[vdW-DF-cx] YIrBi (P6̄2m, no. 189) (remark: doubtful: it includes the strain energy of another functional's geometry): formation enthalpy = -0.61 eV/atom
[r2SCAN meta-GGA] Ba₃SiO (I4/mcm, no. 140): formation enthalpy = -1.41 eV/atom
[r2SCAN+rVV10+SOC] Hf₃TiN (Amm2, no. 38): formation enthalpy = -0.83 eV/atom
[MACE-MPA-0 (machine-learned potential)] hexagonal Cu₃P: formation enthalpy = -0.03 eV/atom; vs experiment: formation enthalpy -152.3 kJ/mol (298 K)
[r2SCAN+SOC] Ag₃TeS₃ (P2₁/m, no. 11): formation enthalpy = -0.03 eV/atom
[optPBE-vdW] UTcC₂ (Pnma, no. 62) (remark: doubtful: it includes the strain energy of another functional's geometry): formation enthalpy = -0.31 eV/atom
[DFT-LDA] MoCu (P4/mmm, no. 123): formation enthalpy = 0.24 eV/atom
[PET-OMat-S (machine-learned potential)] Ca6NiRhCu2 (Pm): formation enthalpy = -0.16 eV/atom
[DFT-LDA] Cs₂MgSnS₄ (I4̄2m, no. 121) (remark: doubtful: it includes the strain energy of another functional's geometry): formation enthalpy = -1.13 eV/atom
[DFT-LDA] Sc₃GeTe₂ (Fddd, no. 70) (remark: doubtful: it includes the strain energy of another functional's geometry): formation enthalpy = -1.19 eV/atom
[GGA-PBEsol] UNiPt4 (F-43m): formation enthalpy = -0.38 eV/atom
[RPA@r2SCAN] Cs₂AlH₅ (P4/mmm, no. 123): formation enthalpy = -0.33 eV/atom
[PET-OMat-S (machine-learned potential)] Ca₆Mg₂N (Fm3̄m, no. 225): formation enthalpy = -0.32 eV/atom
[r2SCAN meta-GGA] CuSbSF₂ (Cmcm, no. 63): formation enthalpy = -1.35 eV/atom
[HSE06 hybrid DFT] Mg₂SeTe (I4̄2d, no. 122): formation enthalpy = -1.22 eV/atom
[SevenNet-0+D3(BJ) (machine-learned potential)] LaSbO₄ (C2/c, no. 15): formation enthalpy = -2.47 eV/atom